Within CCSD(T)//ωB97X-D3(BJ), the HfOF + F⁺ + 2e⁻ channel in the electron ionization of gas-phase HfOF₂ (remark: not checked against measurements) is found to have a thermochemical onset at 0 K of 23.67 eV. the gas-phase dissociative ionization e⁻ + 1-C6H12 → CH2CHCH2CH2⁺ (rearranged) + C2H5 + 2 e⁻ (parent molecule: 1-hexene) was studied in CCSD(T)//ωB97X-D3(BJ), where its thermochemical onset at 0 K equals 10.47 eV.